| Formula | Space group | Functional | Magnetic moment [μB/atom] |
|---|---|---|---|
| Zr2GeTe | R3m | r2SCAN | 0.00 |
| HgZn$_7$Hf$_8$F$_{48}$ | R$\bar{3}$ | PBE0 | 0.00 |